DFT results

When an N dangling bond (backed by two Si) with added F near the interface of Si3N4 on Si(001) (0.6 Å into the amorphous Si3N4 from interface 2) is calculated with DFT (r2SCAN) (remark: one site in one model; the site was built around H, so may be tight; a lower structure may be missing; not checked against measurements), the binding energy (positive if bound) relative to interstitial F 4.5 Å into the amorphous Si3N4 (Fermi level at the VBM of Si) is -2.46 eV, the binding energy (positive if bound) relative to interstitial F 4.5 Å into the amorphous Si3N4 (Fermi level at mid-gap of Si) is -3.21 eV and the binding energy (positive if bound) relative to interstitial F 4.5 Å into the amorphous Si3N4 (Fermi level at the CBM of Si) is -3.97 eV.